Simulation summary

compound & symmetry & case & theory & remark & result \\
\hline
bare InP(110) surface & - & Zn atom (in C2H5Zn; bonded to C, and to P of the surface) of the adsorbed product of the step ZnEt2 → ZnEt* + Et*, adsorbed at an areal density of 0.68/nm² & PBEsol ΔSCF on r2SCAN+rVV10 geometries & not checked against measurements; the product may have lower forms & chemical shift of the Zn 2p3/2 binding energy relative to Zn bonded to 2 C in gaseous ZnEt2 -1.01 eV \\
bixbyite In2O3 & Ia-3 & Zn on In's site next to Zr on In's site, charge +1, spin 1/2, on the In site with 6 O at a mean 2.19 Å and the In site with 6 O at a mean 2.19 Å, about C1 symmetry, nucleus: In with 6 O at 2.12 to 2.26 Å, 2.26 Å from the atom with the most spin & DFT-HSE06 & - & quadrupolar coupling constant C$_{Q}$ of ¹¹⁵In 171 MHz; EFG asymmetry parameter η 0.54; site spin magnetisation (Voronoi-cell integration) -0.006 electrons; local s-channel spin population (PAW-sphere projection) -0.003 electrons; l = 1 component of the spin population in the atom's PAW sphere -0.005 electrons; d contribution to the site's PAW-sphere spin magnetisation -0.001 electrons \\
Mg_W in a-W$_{39}$Si$_{23}$N$_{38}$ & - & avg. over sites & PBEsol on r2SCAN geometries & not checked against measurements; a learned potential made the glass; sites were chosen for an easy hop of the host's atom & binding energy of the solute–V_W pair at neighbouring sites (positive = bound) 0.05 eV \\
corundum (Al$_{2}$O$_{3}$) & - & O-site Cl, defect charge of +1 & HSE06 (partly with r2SCAN force constants) + T-matrix & not checked against measurements; the defect's scattering is probably a little low; a charged defect's resonance can depend on the cell's size & lowest-lying phonon scattering resonance frequency, phase-shift derived, sharp or broad 6.0 THz \\
bare Rh(111) surface & - & band of the antisymmetric Rh-O stretch of O bonded to three Rh (4 modes per cell) at the reacting site after the step O2 → O* + O* (O2 dissociates at its O-O bond), in-plane cell area of 1.0 nm² & DFT-PBEsol & not checked against measurements; the product may have lower forms & absolute IR intensity A per cell (E-field perpendicular to the surface) 0.0 km/mol \\
amorphous multicomponent oxide with In, Ga and Zn cations in a mole ratio of 3:2:1 & - & 24 Ga atoms, sample 5, generated by quenching, no defect introduced & DFT-r2SCAN & not checked against measurements; a learned potential made the glass & mean initial-state Ga 1s BE shift of the 17 atoms with 4 O nearest neighbors (vs. the overall Ga mean) -0.02 eV; mean initial-state Ga 1s BE shift of the 5 atoms with 5 O nearest neighbors (vs. the overall Ga mean) 0.04 eV \\
pristine Ir(111) & - & Cl atom (in Cl3Ti; bonded to Ti) of the adsorbed product of the step TiCl4 → TiCl3* + Cl*, adsorbed at an areal density of 0.98/nm² & r2SCAN+rVV10 & the product may have lower forms & r(Cl-Ti) 2.20 Å; height above the topmost non-hydrogen atom of the adsorbate-free surface 3.8 Å \\
amorphous multicomponent oxide with In, Ga and Zn cations in a mole ratio of 5:1:6 & - & O atom (bonded to 2 In and 2 Zn; 3.27 Å from the defect) at interstitial H (charge -1; as a hydroxyl; nearest metals Zn at 2.6 Å, In at 2.7 Å, Ga at 2.8 Å, Zn at 2.8 Å and In at 2.8 Å) & HSE06 on r2SCAN geometries & such values missed their lab check; a learned potential made the glass; it may ionize in a larger cell; metals trap two of the electrons, and in HSE06 such forms are almost never as stable as charge +1 & ¹⁷O quadrupolar coupling constant C_Q 2.88 MHz \\
a regular C-C bond with added H and OH near the interface of SiO2 on the polar faces of 4H-SiC (model 4) & - & 1.1 Å into the 4H-SiC from interface 1, the Si face, (0001), of 4H-SiC against SiO2 & DFT-r2SCAN & one site in one model; a lower structure may be missing; not checked against measurements & binding energy (positive if bound) relative to a free H atom and a free OH radical (charge 0 before and after) 3.13 eV; binding energy (positive if bound) relative to a free H atom and a free OH radical (Fermi level at mid-gap of 4H-SiC) 3.13 eV \\
HfO$_{2}$ on InGaZnO$_{4}$ (both amorphous) & - & O vacancy (charge +2; 6.3 Å into the amorphous InGaZnO4 from the interface; nearest its centre are O at 2.6 Å, Ga at 2.6 Å and O at 2.7 Å) in a stack & PBEsol on HSE06 geometries & atoms' shifts narrowly missed their lab check; one small model of the interface; includes a wider rearrangement of the stack; atoms move off their sites & initial-state In 3d BE with the defect minus that without it, for one atom 3.4 Å from the defect center 0.87 eV; initial-state Zn 2p BE with the defect minus that without it, for one atom 3.4 Å from the defect center 0.14 eV; initial-state O 1s BE with the defect minus that without it, for one atom 3.4 Å from the defect center 0.12 eV; initial-state Zn 2p BE with the defect minus that without it, for one atom 3.5 Å from the defect center 0.26 eV \\
gas-phase dissociative electron attachment e⁻ + Ti(MeCp)H3 → Ti(MeCp)H2 + H⁻ & - & - & CCSD(T)//ωB97X-D3(BJ) & not checked against measurements; some of this molecule's thresholds have a large triples correction & thermodynamic energy threshold E$_{thr}$ at 0 K 1.79 eV \\
t-phase HfO$_{2}$ (space group P42/nmc) with 12.5 cation% La and 6.25 cation% Mo & - & zero external stress, random alloy modelled by one Hf$_{26}$La$_{4}$Mo$_{2}$O$_{64}$ SQS & r2SCAN+rVV10 & this method missed its lab check; the tetragonal cell is distorted, and is tetragonal only on average & direction-averaged clamped-strain static permittivity 33.1; lowest principal static dielectric constant at constant strain 22.4; median principal value of the static relative permittivity tensor, constant strain 33.3; largest principal static dielectric constant at fixed strain 43.7 \\
t-HfO$_{2}$ (112) slab in vacuum (P42/nmc, 8 cation layers) & - & Miller indices referred to a 3.6 × 3.6 × 5.2 Å cell, 3 HCl adsorbed per 36 Å² surface cell on each side & LDA on r2SCAN+rVV10 geometries & not checked against measurements; the bare film is only metastable; it may have no barrier to the lower form; only metastable & ΔE$_{ads}$ per HCl vs. the bare slab (exothermic if negative) -1.921 eV \\
AlRu & Pm-3m & vacancy-mediated Ta diffusion, from substitutional Ta on the Ru sublattice plus an Ru vacancy, the most stable pair having Ta on an Al site & PBEsol on r2SCAN geometries & the same calculation in r2SCAN missed its lab check; an upper bound & diffusion activation energy at constant vacancy concentration 2.13 eV \\
Zn on Si's site near the interface of pseudomorphic Si0.75Ge0.25 on Si(001) & - & 2.0 Å into the Si from interface 1, at a site bonded to 4 Si & TASK & one site in one model; one charge is only metastable; the same calculation in HSE06 missed its lab check & thermodynamic charge transition level ε(0/-1) referenced to the Si$_{0.75}$Ge$_{0.25}$ valence band maximum -0.05 eV \\
a (001) superlattice of anatase TiO2 and ZrO2 & - & 5 and 1 cation planes in turn, stress-free, space group C2221, the ideal anatase cell's axes a ≤ b & DFT (LDA) & not checked against measurements; functionals disagree on whether it's polar & P$_{ionic}$ from formal oxidation states 0.0 μC/cm2 \\